DFT results

GaBiO4 [Cmmm, #65]
functional: DFT-r2SCAN
formation energy per atom: -1.35 eV/atom

GaI [Cmcm, #63]
functional: rev-vdW-DF2
formation energy per atom: -0.39 eV/atom

Sn3Ni [P63/m, #176]
functional: DFT-r2SCAN
formation energy per atom: 0.06 eV/atom

MoTaTiHf [F-43m, #216]
functional: DFT-r2SCAN
formation energy per atom: 0.15 eV/atom

Mn2ZnCdO4 [I-4, #82]
functional: r2SCAN+U
formation energy per atom: -1.70 eV/atom

zinc-blende ZnS [F-43m]
functional: DFT-r2SCAN
formation energy per atom: -0.98 eV/atom
experimental value: formation enthalpy = -202.9 kJ/mol (sphalerite, 298 K)

Al10BeO16 [R3m, #160]
functional: DFT-r2SCAN
formation energy per atom: -3.24 eV/atom

PdZr2Th [Cmcm, #63]
functional: DFT-r2SCAN
formation energy per atom: -0.32 eV/atom

SnAg3 [P63/mmc, #194]
functional: r2SCAN+rVV10
formation energy per atom: 0.00 eV/atom
experimental value: SnAg3 (ε, Pmmn): formation enthalpy = -16.7 kJ/mol (298 K, nominal composition Ag0.744Sn0.256, tin solution calorimetry)

ScYTe2SeS [P-1, #2]
functional: DFT-r2SCAN
formation energy per atom: -1.58 eV/atom

BaGeN2 [Cmce, #64]
functional: DFT-r2SCAN
formation energy per atom: -0.69 eV/atom

In2Ag2Te3S [C2, #5]
functional: r2SCAN+rVV10
formation energy per atom: -0.37 eV/atom